First-principles data

* orthorhombic Y2NiAs (space group Amm2): r2SCAN quadrupole coupling size (As) 41.0 MHz, highest NQR line (As) 20.5 MHz